Simulation summary

We ran harmonic transition-state theory on r2SCAN+rVV10//rev-vdW-DF2 on the reaction Ru(EtCp)(dmpd)* → Ru(cyclo[C(CHCH3)CHCHCHCH])(dmpd)* + H* on Ru(0001) (dmpd: 2,4-dimethylpentadienyl) (remark: the same calculation in rev-vdW-DF2 missed its lab check on barriers) and found that its log10 of the backward rate constant in s⁻¹ (300 °C, per site at unit coverages) is -16.2 and its log10 of the reaction probability per collision from the gas (300 °C) is 0.0.